DFT results

[DFT (r2SCAN)] NiAu (R-3m): magnetic moment = 0.40 μB per atom